When Pt2SnSiS2 [P21] is calculated with r2SCAN meta-GGA, the static dielectric constant is 21.
When K2YInO4 [P2/m] is calculated with r2SCAN meta-GGA, the static dielectric constant is 12.
We ran DFT (PBEsol) on perovskite LaLuO₃ (+2% uniaxial strain parallel to [100]) and found that its static dielectric constant is 36. Measurements on unstrained LaLuO3 (perovskite, Pnma) find a static permittivity of 22 (single crystal).
We ran r2SCAN meta-GGA on NaBC [P6₃/mmc, hexagonal] (+3% biaxial strain in (0001), no Poisson relaxation) and found that its static dielectric constant is 11.
We ran r2SCAN meta-GGA on Ca₂TeF₂ [Fmmm, orthorhombic] and found that its static dielectric constant is 14.
We ran DFT (PBEsol) on MgLa₂SiO₆ [I4/m, tetragonal] (ε_biax = +2.4% in the (001) plane) and found that its static dielectric constant is 31.
We ran DFT (PBEsol) on AlNbO₄ [F4̄3m, cubic] (pressurized to 8 GPa) and found that its static dielectric constant is 4. In experiments on AlNbO4 (C2/m) at ambient pressure, the static permittivity is 12 (ceramic, microwave frequency).
We ran DFT (PBEsol) on CaGa₂SiN₄ [I4̄2m, tetragonal] (pressurized to 6 GPa) and found that its static dielectric constant is 12.
We ran DFT (PBEsol) on ZrO₂ [P4₂/nmc, tetragonal] (shear strain of +3% between the [100] and [001] directions) and found that its static dielectric constant is 48. Experiment gives unstrained ZrO2 (tetragonal, P42/nmc) a static permittivity of 26 (ceramic, 298 K, at 100 kHz).
We ran DFT (PBEsol) on BiSb₃O₈ [C2, monoclinic] and found that its static dielectric constant is 23.
When CdSiBr6 [R-3] is calculated with SG4 (remark: doubtful), the static dielectric constant is 16.
We ran r2SCAN meta-GGA on BaCa₂SeO₆ [R3̄, rhombohedral] (ε_biax = +2% in the (0001) plane) and found that its static dielectric constant is 14.